First-principles data

| compound | symmetry | theory | mean Bader charge (Na) [e] | mean Bader charge (Fe) [e] | mean Bader charge (C) [e] | mean Bader charge (O) [e] | mean Bader charge (N) [e] | mean Bader charge (H) [e] |
|---|---|---|---|---|---|---|---|---|
| Na3Fe(NH3)(CN)5·7H2O | P-1 | r2SCAN+rVV10 | 0.90 | 1.08 | 0.82 | -1.25 | -1.48 | 0.58 |